Computed values

formula, theory, remark, result
trigonal SiO2(01-11) with an orthorhombic Ca2SiO4(100) overlayer, r2SCAN+rVV10 with HSE06 band edges, -, valence band offset Ev(Ca2SiO4) − Ev(SiO2) 1.51 eV; conduction band offset Ec(Ca2SiO4) − Ec(SiO2) -0.425 eV
orthorhombic AlTaO4(010) with a tetragonal AgLaOS(001) overlayer, r2SCAN+rVV10 with HSE06 band edges, -, valence band offset Ev(AgLaOS) − Ev(AlTaO4) 1.87 eV; conduction band offset Ec(AgLaOS) − Ec(AlTaO4) -0.724 eV
cubic Tm2O3(110) with a cubic InAs(110) overlayer, r2SCAN+rVV10 with HSE06 band edges, 4f levels left out, valence band offset Ev(InAs) − Ev(Tm2O3) 2.41 eV; conduction band offset Ec(InAs) − Ec(Tm2O3) -2.94 eV
Pmn21 Cu3PSe4(010) on R-3m RbLaO2(0001), r2SCAN+rVV10 with HSE06 band edges, -, valence band offset Ev(Cu3PSe4) − Ev(RbLaO2) -0.216 eV; conduction band offset Ec(Cu3PSe4) − Ec(RbLaO2) -3.89 eV
"hexagonal ZnO(11-20) with a hexagonal ScAl3C3(0001) overlayer, lattice match 3", r2SCAN+rVV10 with HSE06 band edges, -, valence band offset Ev(ScAl3C3) − Ev(ZnO) 2.68 eV; conduction band offset Ec(ScAl3C3) − Ec(ZnO) 0.891 eV
"R-3m Ba3P2O8(0001) on F-43m CdTe(100), fit 3", r2SCAN+rVV10 with HSE06 band edges, -, valence band offset Ev(Ba3P2O8) − Ev(CdTe) -1.56 eV; conduction band offset Ec(Ba3P2O8) − Ec(CdTe) 4.20 eV
monoclinic YTaO4(010) with a tetragonal TeO2(110) overlayer, r2SCAN+rVV10 with HSE06 band edges, -, valence band offset Ev(TeO2) − Ev(YTaO4) 1.48 eV; conduction band offset Ec(TeO2) − Ec(YTaO4) -0.0297 eV
orthorhombic Ba3P4(100) with an orthorhombic PtO2(100) overlayer, r2SCAN+rVV10 with HSE06 band edges, -, valence band offset Ev(PtO2) − Ev(Ba3P4) -1.05 eV; conduction band offset Ec(PtO2) − Ec(Ba3P4) -0.00866 eV
Fm-3m NaBr(100) on R-3m NaN3(01-12), r2SCAN+rVV10 with HSE06 band edges, -, valence band offset Ev(NaBr) − Ev(NaN3) -0.455 eV; conduction band offset Ec(NaBr) − Ec(NaN3) -0.352 eV
R-3m SrZrN2(10-14) on F-43m ZnSe(110), r2SCAN+rVV10 with HSE06 band edges, -, valence band offset Ev(SrZrN2) − Ev(ZnSe) 0.614 eV; conduction band offset Ec(SrZrN2) − Ec(ZnSe) -0.581 eV
rhombohedral Sr3P2O8(0001) with a β-BeO2H2(011) overlayer, r2SCAN+rVV10 with HSE06 band edges, -, valence band offset Ev(BeO2H2) − Ev(Sr3P2O8) -2.06 eV; conduction band offset Ec(BeO2H2) − Ec(Sr3P2O8) -1.99 eV
rhombohedral CdCN2(11-20) with a trigonal HfS2(0001) overlayer, r2SCAN+rVV10 with HSE06 band edges, -, valence band offset Ev(HfS2) − Ev(CdCN2) -0.982 eV; conduction band offset Ec(HfS2) − Ec(CdCN2) -2.73 eV
zinc-blende ZnTe(110) with a rhombohedral RbDyO2(10-14) overlayer, r2SCAN+rVV10 with HSE06 band edges, 4f levels left out, valence band offset Ev(RbDyO2) − Ev(ZnTe) -1.14 eV; conduction band offset Ec(RbDyO2) − Ec(ZnTe) 1.87 eV
"cubic Si(110) with a rhombohedral RbLaO2(10-14) overlayer, lattice match 2", r2SCAN+rVV10 with HSE06 band edges, -, valence band offset Ev(RbLaO2) − Ev(Si) -1.31 eV; conduction band offset Ec(RbLaO2) − Ec(Si) 2.32 eV
I-42d ZnGeAs2(100) on Pnma CaZrO3(010), r2SCAN+rVV10 with HSE06 band edges, -, valence band offset Ev(ZnGeAs2) − Ev(CaZrO3) 3.07 eV; conduction band offset Ec(ZnGeAs2) − Ec(CaZrO3) -1.54 eV
"hexagonal MoTe2(0001) with an orthorhombic InI(001) overlayer, lattice match 2", r2SCAN+rVV10 with HSE06 band edges, -, valence band offset Ev(InI) − Ev(MoTe2) 0.338 eV; conduction band offset Ec(InI) − Ec(MoTe2) 0.546 eV